Calculated properties

compound & space group & system & theory & remark & result & measured \\
\hline
Cu2CdSiTe4 & Ama2 & - & r2SCAN & - & calculated minimum vertical band gap 0.538 eV & - \\
LaLuO$_3$ & P3m1 & - & HSE06@PBE & - & calculated minimum vertical band gap 6.095 eV & LaLuO3 (perovskite, Pnma): optical gap = 5.6 eV \\
Ga4TeS3 & Pm & +1.12% shear strain between [100] and [010] & HSE06+D3 & - & calculated minimum vertical band gap 2.016 eV; harmonic mean of the directional hole effective masses 0.493 m₀; strain energy per atom 0.354 meV per atom; τ 0.404 GPa & - \\
ordered Cs$_{0.5}$K$_{2.5}$As & P3m1 & - & HSE06 & - & calculated minimum vertical band gap 0.753 eV; harmonic mean of the directional hole effective masses 1.784 m₀ & - \\
CsRbV2N4 & F-43m & -2.4% biaxial strain in the (001) plane & r2SCAN & - & calculated minimum vertical band gap 0.740 eV & - \\
beta-KrF$_2$ & - & at 4 GPa & B1WC & - & calculated minimum vertical band gap 4.879 eV & - \\
Sc$_2$Si$_4$O$_{11}$ & P$\bar{1}$ & uniaxial strain ε = -1.6% along [100] & DSH & - & calculated minimum vertical band gap 8.380 eV & - \\
Ir2I5Br & Cm, #8 & - & rVV10 & - & calculated minimum vertical band gap 1.090 eV & - \\
Kr & P6$_3$/mmc & at 8 GPa & LMBJ & - & calculated minimum vertical band gap 10.76 eV & Kr (solid, Fm-3m) at ambient pressure: band gap = 11.7 eV (from Wannier series limit, n=2 and 3 lines, optical exciton series) \\
NaCaHfNbO$_6$ & F$\bar{4}$3m & - & LDA & - & calculated minimum vertical band gap 2.445 eV & - \\
Cs3NaTe4 & Immm & -1.6% uniaxial strain along [001] & vdW-DF-cx & - & calculated minimum vertical band gap 0.686 eV & - \\
Ba$_3$HfMn$_2$O$_9$ & P3m1 & - & HSE06 & - & calculated minimum vertical band gap 2.847 eV; maximum atom-resolved spin moment 2.930 μ_B & - \\
Cl & P21/c & - & HSE06+D3(BJ) & - & calculated minimum vertical band gap 3.606 eV & - \\
Na$_3$SiTe$_3$ & C2/m & - & sX-LDA & - & calculated minimum vertical band gap 1.845 eV & - \\
Al$_2$AgAuO$_4$ & P$\bar{6}$m2 & - & HSE06 & - & calculated minimum vertical band gap 2.693 eV & - \\
ordered AgBr$_{0.5}$I$_{0.5}$ & P4/mmm & - & PBEsol & - & calculated minimum vertical band gap 2.338 eV & - \\
C16H4Cl4N4 & P-1 & -0.5% biaxial strain in the (010) plane & GW (G₀W₀@HSE06) & - & calculated minimum vertical band gap 3.388 eV & - \\
C$_4$Se$_6$ & P2$_1$/c & - & LMBJ & - & calculated minimum vertical band gap 1.508 eV & - \\
alpha-tetrathiafulvalene (C$_6$H$_4$S$_4$) & P2$_1$/c & at 6 GPa & rVV10 & - & calculated minimum vertical band gap 0.768 eV & - \\
C14H18Br2At2N2 & P-1 & at 4.5 GPa & r2SCAN0 & - & calculated minimum vertical band gap 3.884 eV & - \\
Ga$_3$Al$_2$P$_4$Sb & Imm2 & biaxial ε$_∥$ = +1.5%, (001) plane & HSE06 & - & calculated minimum vertical band gap 1.526 eV; strain energy per atom 4.127 meV per atom; average of the two in-plane principal stresses (tension taken as positive) 1.899 GPa & - \\
Cs$_3$Cl$_2$Br & P$\bar{6}$m2 & +1.6% strain along the [0001] axis, no transverse cell relaxation & HSE06@PBE & - & calculated minimum vertical band gap 5.615 eV & - \\
HfPd$_2$Se$_6$ & C2/m & +2% biaxial strain parallel to (010), zero out-of-plane strain & HSE06 & - & calculated minimum vertical band gap 1.109 eV & - \\
SnPt$_3$S$_8$ & C2/m & biaxial ε$_∥$ = -2.4%, (100) plane & HSE06 & - & calculated minimum vertical band gap 2.062 eV & - \\
CClSb & I4mm & - & HSE06+D3 & - & calculated minimum vertical band gap 3.364 eV; elastic stiffness constant C$_{11}$ 2.32 GPa; elastic stiffness constant C$_{12}$ 3.06 GPa; elastic stiffness constant C$_{13}$ 1.40 GPa; elastic stiffness constant C$_{33}$ 4.65 GPa; elastic stiffness constant C$_{44}$ -0.89 GPa & - \\
chalcopyrite CuInTe$_2$ & - & biaxial ε$_∥$ = -2%, (001) plane & HSE06 & - & calculated minimum vertical band gap 1.007 eV & unstrained CuInTe2 (chalcopyrite, I-42d): band gap = 0.95 eV (298 K) \\
ScOBr & C2/m & keeping the ScOI lattice & rVV10 & - & calculated minimum vertical band gap 3.050 eV & - \\
Rb$_2$SnPo$_2$ & Ibam & - & DD-RSH-CAM & - & calculated minimum vertical band gap 1.585 eV & - \\
zircon-type HfSiO$_4$ & - & - & GLLB-SC & - & calculated minimum vertical band gap 9.065 eV & - \\
In3P2As & I-4m2 & - & r2SCANh & - & calculated minimum vertical band gap 1.101 eV & - \\
Ag2HgSnSSe3 & Cm & - & optB88-vdW & doubtful: the gap is so narrow that the bands may be crossed or inverted & calculated minimum vertical band gap 0.053 eV & - \\
Na8Mo2N4SO3 & P1 & - & HSE06 & - & calculated minimum vertical band gap 3.529 eV & - \\